Simulation summary

transition-state theory on r2SCAN+rVV10 run on amorphous HfO2 with 6.7 OH per nm², reaction Si(nBu)(OH)3 → C4H11O3Si* + H* (by O-H scission; Si(nBu)(OH)3 = butyltrihydroxysilane), 1.19 nm² cell, gas at 10 Pa (remark: this method missed its lab check on sticking probabilities; one patch of a glass that a learned potential made; other bonds change too; the product can fall back, so it assumes a further step that takes 1 s; the product is barely a minimum) finished: log10 of the net rate per site in s⁻¹ at 150 °C, ignoring competing reactions = -2.6, log10 of the net rate per site in s⁻¹ at 250 °C, ignoring competing reactions = -2.1, log10 of the net rate per site in s⁻¹ at 350 °C, ignoring competing reactions = -2.9, log10 of the net rate per site in s⁻¹ at 450 °C, ignoring competing reactions = -4.7
HSE06-D3(BJ)//r2SCAN+rVV10 run on methylated amorphous SiO₂ with 2.8 Si-CH₃/nm² and 1.4 OH/nm² (model of SiOCH), reaction EtOH → OEt* + H* (by O-H scission, opening one of the surface's Si-O bonds; EtOH = ethanol), surface cell area 1.45 nm² (remark: r2SCAN+rVV10 missed its lab check on barriers; one patch of a glass that a learned potential made; the slab may have a lower form) finished: reaction barrier from the adsorbed state = 0.93 eV, transition-state energy referenced to the reactants at infinite separation = 0.15 eV
r²SCAN run on amorphous InGaZnO4 of low density (5.53 g/cm³), O atom (bonded to 1 In, 1 Ga and 1 Zn; 3.28 Å from the defect) at an O vacancy holding one H (charge +1; as H on metal; the missing O was bonded to 3 In and 1 Ga; nearest metals Ga at 1.9 Å, In at 2.3 Å, In at 2.4 Å, In at 2.5 Å and In at 3.0 Å) (remark: such values missed their lab check; a learned potential made the glass) finished: ¹⁷O C_Q = 4.08 MHz, electric-field-gradient (EFG) asymmetry η = 0.56
RPBE//rev-vdW-DF2 run on elementary step CH₂CC* + * → CHCC* + H* on Ru(0001) (remark: not checked against measurements) finished: energy of reaction with all species adsorbed separately = 0.12 eV